Calculations on the aqueous conversion of [Cu(C4H5NO4)(H2O)]⁻ (T-shaped, singlet, ligand bound by 1 amine N and 1 carboxyl O) to [Cu(C4H5NO4)(H2O)2]⁻ (seesaw, singlet, ligand bound by 1 amine N and 1 carboxyl O) (balanced by liquid water; ligand, in any protonation state: L-aspartate) with ωB97M-V/SMD//B3LYP-D4 with no outer waters (remark: not checked against measurements) yield a standard Gibbs free energy change at 25 °C of 4.7 kJ/mol.

Calculations on HfCl4 adsorbed on H-terminated Co(0001) with one H atom in every fcc hollow (0.84 nm² surface unit cell) with r2SCAN+rVV10 yield a Δμz of the cell on adsorption, with z along the outward normal and positive meaning positive end outward of -0.01 e Å, a ΔΦ_ads of 0.01 eV, a shift in the adsorption energy due to zero-point vibrations of 0.01 eV and an adsorption entropy ΔS_ads at 250 °C and 1 bar, harmonic approximation of -157 J/(mol K).

Calculations on SiH3Cl adsorbed on H/Si(100)-(2×1) at one H per dimer atom (1.18 nm² surface unit cell) with r2SCAN+rVV10 yield a closest approach of the molecule's Si to any surface H atom of 2.71 Å.

Calculations on MoOCl4 adsorbed on chlorinated (-111) face of monoclinic-phase HfO2 with 2.3 singly coordinated and 6.9 bridging Cl ligands per nm² (1.31 nm² surface unit cell) with r2SCAN+rVV10 (remark: includes the strain of a crowded layer) yield a Δμz of the cell on adsorption, with z along the outward normal and positive meaning positive end outward of -0.18 e Å, a shift in the adsorption energy due to zero-point vibrations of 0.01 eV and an adsorption entropy ΔS_ads at 250 °C and 1 bar, harmonic approximation of -170 J/(mol K).